Computed values

Calculations on the (101̄0) hexagonal Ir₂B₃ surface (space group No. 194) (film 5.4 angstroms in thickness) with PBEsol yield a WF of 5.25 eV.
With HSE12s, we obtain for HfTiNbN3 (space group P3m1) (remark: doubtful: the result may have an error that comes from the set-up or the analysis) a DOS within ~0.4 eV of EF of 0.334 states/eV per atom.
Calculations on hexagonal Ir₆CrV (space group No. 187) with optB86b-vdW yield a DOS within ~0.4 eV of EF of 0.674 states/eV per atom.
With rVV10, we obtain for monoclinic PtVSe₄ (space group No. 12) a DOS within ~0.4 eV of EF of 0.479 states/eV per atom, a spin polarisation in the vicinity of the Fermi level of 50.66 % and a maximum local spin moment of 1.129 μB.
Calculations on the (010) monoclinic manganese gallium oxide surface (space group No. 12) (film 6.0 angstroms in thickness) with HSE06 (remark: not the ground state) yield an E_surf of 0.89 J/m².
Calculations on InGa3AlP4Sb (space group Pm) with MACE-MPA-0+D3(BJ) (machine-learned potential) yield a mean atomic volume of 22.8 Å^3/atom.
With HSE06, we obtain for monoclinic Cu₂RuY₈ (space group No. 12) a calculated VBM–CBM gap of 0.00 eV.
Calculations on a (100)-cut slab of Ag₂Pd₅Sc (film thickness ca. 8 Å, Miller indices {110} in the underlying tetragonal lattice, Au substitution at the outermost Ag positions) with HSE12 yield a DOS within ~0.2 eV of EF of 0.246 states/eV per atom.
With r2SCAN+rVV10, we obtain for CoFCl (space group P21/m) (remark: doubtful) a me* of 9.24 m0.
Calculations on a 2D sheet of monoclinic diindium pentatelluride (space group No. 12) (2L) with mTASK yield an ionization energy of 5.07 eV.
With PBEsol, we obtain for monoclinic Sn₄CuAu₂ (space group No. 12) a minimum optical phonon frequency ω_min at the Γ point (imaginary modes negative) of 37.84 cm⁻¹.
With LDA, we obtain for the (100) surface of CoNiGe (space group Pmc21) (9.4 Å film) a WF of 4.92 eV.
Calculations on vanadium replacing Cr in monoclinic Ag₂Cr₂SbS₆ (space group No. 12) (1 out of 6) with HSE06 (remark: doubtful) yield a calculated width of the largest electronic gap close to EF of 0.491 eV.
Calculations on a Zn_Al center in tetragonal AlRu₄Ta₃ (space group No. 123) (1 out of 4) with PBEsol yield an energy of substitution of 1.06 eV.
Calculations on a Fᵢ⁰ center in rhombohedral sodium hexafluorogallate (space group No. 148) (30 atoms/cell) with r²SCAN yield a largest host-atom relaxation distance of 0.997 angstrom.
With SCAN+rVV10, we obtain for a Vac_Ba⁰ center in triclinic In₂SrBa₂As₄ (space group No. 2) (36-atom supercell, elemental reference states) (remark: doubtful: it includes the strain energy of another functional's geometry) a formation energy E_f of 4.26 eV.